Calculated properties

## Al1 Ga1 Pt1 Sc1 (Cmc21, no. 36), (110)-oriented surface, t_film = 11.5 Å
optB88-vdW results
DOS within ~0.2 eV of EF: 0.547 states/eV per atom

## Ag3Sn (I4/mmm), neutral Ag vacancy (site 1 of 2), 32-atom cell
r²SCAN results
DOS within ~0.4 eV of EF: 0.257 states/eV per atom

## ordered Ti5Ge1.5Si1.5 (Amm2, no. 38), Ga_Si (site 2 of 2), 1 out of 6
GGA-PBEsol results
ΔE_sub: 0.91 eV

## HfSeH2 (R-3m)
MACE-MPA-0+D3(BJ) (machine-learned potential) results
average volume per atom: 12.3 Å³/atom

## Li9SbAs2 (Immm)
PBEsol+D3(BJ) results
average volume per atom: 14.2 Å³/atom

## Co4 Hf3 Si6 Zr3 (Amm2, no. 38), Ru_Co (site 2 of 2), 1 out of 12
GGA-PBEsol results
ΔE_sub: 0.13 eV

## Li3 P1 Te4 (Pmn21, no. 31)
SOGGA results
average volume per atom: 27.8 Å³/atom

## Ir5 V4 W1 (P4/mmm, no. 123)
HSE results
remark: doubtful: it includes the strain energy of another functional's geometry
formation energy from the elements: -0.52 eV atom⁻¹